1. pristine (0001) surface of hexagonal La2O3, ordered monolayer of the phosphonic acid C18H39O3P (R-PO(OH)2 → RPO3H* + H*, R = octadecyl, H* on a surface anion), molecules packed at 2.99 per nm², 2 to a cell: rev-vdW-DF2 (remark: protons moved, so the layer isn't quite the equation's product; includes a rearrangement of the surface) tail gauche bond count 0 per cell, average number of bonds anchoring the adsorbate to the surface 7 per molecule, average length of the bonds between the molecule's oxygen and surface lanthanum 2.71 angstrom
2. underdense amorphous InGaZnO4 of density 5.53 g/cm³, O atom (bonded to 2 In and 1 Ga; 2.88 Å from the defect) at an O vacancy with one H 2.2 Å away (charge -1; as H on metal; the missing O was bonded to 2 In and 1 Ga; the metals nearest to the vacant site are In at 1.4 Å, In at 1.9 Å, Ga at 2.9 Å, Zn at 3.0 Å and Ga at 3.1 Å): HSE06 on r2SCAN geometries (remark: such values missed their lab check; a learned potential made the glass; it may ionize in a larger cell; metals trap two of the electrons, and in HSE06 such forms are almost never as stable as charge +1) oxygen-17 quadrupolar coupling C_Q 4.14 MHz
3. GaS [P63/mmc], β-GaS-type structure, in tension along [0001], other stresses relaxed: r2SCAN+rVV10 (remark: the structure may change to another form before the highest stress) shortest interatomic distance d(Ga–Ga) at the highest stress for pairs that were neighbours before straining 2.45 angstrom, maximum Ga-Ga distance at maximum stress among pairs that are neighbors at zero strain 2.45 angstrom, shortest Ga–S bond length at peak stress among bonds present in the unstrained crystal 2.33 angstrom, longest Ga-S distance at maximum stress among pairs that are neighbours in the undeformed lattice 2.33 angstrom
4. interstitial H near the interface of pseudomorphic In0.5Ga0.5P on GaAs(001), 4.2 Å into the GaAs from interface 1, bonded to 1 As + 1 Ga at charge +1, bonded to 1 Ga at charge -1: r2SCAN (remark: one site in one model; one charge is only metastable; the same calculation in HSE06 missed its lab check) E_t − E_v (+1/0), GaAs 0.93 eV
5. gas-phase dissociation TiH(iPr)3⁺ (rearranged) → Ti(iPr)3 + H⁺: ωB97M-V//ωB97X-D3(BJ) (remark: not checked against measurements) D(0 K) 10.66 eV
6. 4H-SiC [P63mc, #186], silicon antisite on the carbon site next to oxygen in an interstitial position (Si_C–O_i), hexagonal C site, spin moment 1 μB in charge state -1 and 0 μB in charge state -2: r2SCAN (remark: one charge is never the lowest (negative U)) mass-weighted lattice relaxation ΔQ between the -1 and -2 charge states 1.91 amu^½ Å, maximum atomic displacement between charge states -1 and -2 0.24 angstrom
7. α-cristobalite SiO2(101) slab with 4.9 single Si–OH groups per square nanometer of surface, reaction O-Zr(NMe2)3* + H2S → O-Zr(NMe2)2(SH)* + HNMe2 (co-reactant's ligand exchange; following O-H* + Zr(NMe2)4 → O-Zr(NMe2)3* + HNMe2; the grafted Zr is bonded to one O and one OH of the surface), A_cell = 1.63 nm²: r2SCAN+rVV10 (remark: the starting surface has a lower form; charges from the smooth valence density) Bader charge on the reacting Zr atom in the transition state 2.49 e, Bader charge on the reacting N atom in the transition state -1.24 e, Bader charge on the reacting S atom in the transition state -0.33 e, Bader charge on the reacting H atom in the transition state 0.24 e
8. Zr at the coherent Cu(111)/bilayer h-BN interface, interfacial solute density of one atom per 0.66 nm², 1:1 surface cells in coincidence at 0°, BN side strained by 0.7% and 0.7%: rev-vdW-DF2 (remark: the same calculation in r2SCAN missed its lab check; an idealized interface, with no sites tried inside the BN; includes a transfer of charge that parted faces wouldn't have) Rice-Wang strengthening energy per solute atom (positive = strengthening, negative = embrittling), solute remaining on the BN surface 5.10 eV
9. orthorhombic Cu3Al [Pmmn, #59], free-standing (010) slab, 1.16 nm thick,, a shorter than b, 9 atomic layers, Al/Cu-terminated on both faces, 300 K, current along [100]: PBEsol on rescaled r2SCAN geometries (remark: not checked against measurements) ballistic conductance normalised to width 13.8 G₀/nm, area-normalized ballistic conductance 0.925 ×10¹⁵ S/m², ballistic conductance per unit area relative to bulk 0.876, CRTA conductivity divided by the bulk value at identical τ 0.928
10. bare Ta(110), ordered monolayer of the alkyne C14H26 (R-C≡CH → RCC* + ½ H2, R = dodecyl), 3.72 molecules per nm², 2 per cell: optB88-vdW on rev-vdW-DF2 geometries (remark: not checked against measurements; noisy by about 0.05 eV) work function of the bare surface 4.99 eV
11. amorphous In-Ga oxide (In:Ga = 1:5), In atom (bonded to 6 O; 2.77 Å from the defect) at interstitial H (charge +1; as a hydroxyl; nearest metals Ga at 2.4 Å, Ga at 2.5 Å, Ga at 2.6 Å, In at 2.8 Å and Ga at 2.8 Å): HSE06 on r2SCAN geometries (remark: such values missed their lab check, which had only other elements; a learned potential made the glass) ¹¹⁵In NMR quadrupolar coupling parameter C_Q -126 MHz
12. wurtzite AlN [P63mc, #186], zirconium substituting for aluminum next to a vacancy on the aluminum sublattice (ZrAl–VAl), charge -1, spin 1/2, about C1 symmetry, nucleus: Al with 4 N at 1.87 to 1.89 Å, 1.87 Å from the atom with the most spin: HSE06 (remark: the isotropic part lacks core polarization) smallest-magnitude principal value of the ²⁷Al hyperfine tensor -26.9 MHz, principal ²⁷Al hyperfine coupling of second-largest magnitude -30.5 MHz, aluminum-27 A-tensor principal value with the largest magnitude -31.2 MHz
13. Al(CH3)2 adsorbed on Al-terminated Al3Ta(110) precovered with 3.6 N(CH3)2 per nm², 1.4 nm² cell: RPBE//rev-vdW-DF2 (remark: the same calculation in rev-vdW-DF2 missed its lab check on clean surfaces; the layer rearranges into a higher form than its reference, and a lower one may exist) formation energy relative to Al(s), CH4(g) and H2(g) 1.93 eV, adsorption energy relative to that on the clean surface (positive = destabilized) 0.65 eV
14. alpha-Al2O3 [R-3c], Hf on Al's site next to interstitial O, charge 0, spin 1/2, about C1 symmetry, nucleus: O with 3 Al at 1.79 to 1.99 Å and 1 Hf at 2.00 Å, 3.77 Å from the atom with the most spin: r2SCAN on HSE06 geometries (remark: this charge is never the stable one) quadrupolar coupling constant χ of oxygen-17 2.49 MHz, net spin within the atom's Voronoi cell 0.038 electrons
15. porous OSG low-k dielectric (SiCOH) with Si:CH3 = 3:2 (represented by Si27C18O45H54), reaction Si-CH3 + CH3OH → Si-OCH3 + CH4 of one molecule with one Si-CH3 bond, in the activated complex, from one site chosen for its low-lying saddle point, scissile bond 1.84 Å, target Si with a first shell of 3 O and 1 C, leaving C with 3 H and 1 Si at 111°, 111° and 112° to the scissile bond: r2SCAN+rVV10 (remark: the glass is a bond-switching model) net charge on the attacked Si by Bader partitioning 3.20 e, Bader charge of the leaving carbon -0.57 e, Bader charge on the O atom of the molecule -1.34 e, AIM charge on the hydrogen atom being transferred 0.57 e
16. decomposition of Si3H8* to SiH3SiH2SiH2* + H* over silicon-terminated NbSi2(10-12) with preadsorbed chlorine (9.1 atoms/nm²), slab cell with a surface area of 1.53 nm²: harmonic transition-state theory on rev-vdW-DF2 (remark: this method missed its lab check on clean surfaces' barriers; the layer has a lower arrangement that the search missed; the surface itself rearranges; the layer rearranges into a higher form than its reference, and a lower one may exist; the search may have missed a lower arrangement of the layer; may include a further rebuilding of the surface; the barrier may be far too high, as the top wasn't joined to the reactant; getting through the layer probably has a higher barrier; no saddle, as the path falls straight to the products; further bonds break past the saddle) log10(reaction probability per collision from the gas) at 300 °C, site blocking by the layer ignored -8.1